Computed values

Calculations on hexagonal MoSe$_{2}$ (P$\bar{6}$m2) (0.5 GPa) with revTPSS yield an onset energy of strong light absorption (abs. coeff. 10/μm) of 1.779 eV, a R(589 nm) of 42.97 %, a n at 589 nm of 4.681, a 589 nm extinction coefficient of 0.747, a n at 193 nm of 1.312 and a 193 nm extinction coefficient of 2.371. When MoSe2 (2H, P63/mmc) at ambient pressure is measured, the refractive index is 4.83 (at 750 nm, Kramers-Kronig reflectivity).
Calculations on tetragonal ordered Al$_{0.8}$Ga$_{0.2}$As (I$\bar{4}$) with r2SCAN yield a longitudinal acoustic velocity (polycrystalline average) of 5.829 km s⁻¹, a transverse acoustic velocity v$_{T}$ in polycrystalline form of 3.368 km s⁻¹ and a Debye temperature Θ$_{D}$ from the average sound velocity of 392.2 K.
With PBEsol, we obtain for triclinic CGeSi$_{6}$Sn$_{4}$ (P1) (-1.5% biaxial (010) strain at constant perpendicular cell length) a near-Fermi-level density of states (DOS, window half-width ≈ 0.4 eV) of 0.110 states/eV per atom, an elastic strain energy of 5.993 meV per atom and a half-trace of the in-plane stress tensor (compression negative) of -2.955 GPa.
Calculations on vacancy-ordered double perovskite Rb2PtCl6 (Fm-3m) (+1% biaxial strain in the (001) plane) with HSE06 yield a calculated E$_{g}$^dir of 3.277 eV.
With EV93, we obtain for cubic CaO$_{6}$Pb$_{2}$Ti (F$\bar{4}$3m) (remark: doubtful) a m$_{h}$* (harmonic average over directions) of 1.440 m_0.
With HSE06, we obtain for orthorhombic Ba$_{2}$BiInS$_{5}$ (Cmc2$_{1}$) a formation enthalpy of -1.38 eV/atom.
With HSE06, we obtain for chalcopyrite BCuSe$_{2}$ (I$\bar{4}$2d) (-0.5% equibiaxial strain in (100)) a calculated E$_{g}$^dir of 2.377 eV, a median optical transition energy E$_{med}$ of 6.320 eV, an elastic strain energy of 0.438 meV per atom and a half-trace of the in-plane stress tensor (compression negative) of -0.748 GPa.
Calculations on triclinic C$_{18}$H$_{4}$F$_{4}$N$_{4}$S$_{4}$ (P$\bar{1}$) with rVV10 (remark: doubtful) yield an average electron effective mass of 2.20 m_0.
With DD-RSH-CAM, we obtain for tetragonal Cs$_{3}$F$_{6}$Tl (I4/mmm) a calculated E$_{g}$^dir of 9.302 eV and a median optical transition energy E$_{med}$ of 18.55 eV.
Calculations on monoclinic B$_{2}$CoO$_{4}$ (C2/c) (AFM ↑↓↑↓) with PBEsol+U (remark: doubtful: the cells may be in different spin or electronic states, so their differences needn't come from the stated change) yield an energy relative to the state initialized with parallel spins of -228.5 meV per Co atom.
Calculations on cubic HfMgO$_{6}$Pb$_{2}$ (F$\bar{4}$3m) with r2SCAN yield a median optical transition energy E$_{med}$ of 6.673 eV.
Calculations on Ga3Al2N4P (Cm) with GAM yield a calculated E$_{gap}$ of 0.78 eV.